Computed values

r2SCAN+rVV10 run on SiH/PdSe2 bilayer finished: binding energy = 9.99 meV/Å², spacing = 2.357 Å, interface dipole = -0.08 eV